r²SCAN predicts that Ba<sub>2</sub>MnO<sub>6</sub>Ru (C2/m) has a shear modulus of 69 GPa and a Young's modulus of 173 GPa.